Computed values

| compound | case | method | smallest ∠(H–Mo–O) [deg] | largest angle subtended at Mo by H and O [deg] | θ(N–Mo–N) [deg] | smallest ∠(N–Mo–O) [deg] | largest angle subtended at Mo by N and O [deg] | θ(O–Mo–O) [deg] |
|---|---|---|---|---|---|---|---|---|
| gaseous MoO2H(iPr-amd)⁻ | doublet, anion of: (N,N'-diisopropylacetamidinato)hydridodioxomolybdenum | ωB97X-D3(BJ) | 105 | 106 | 57 | 90 | 145 | 115 |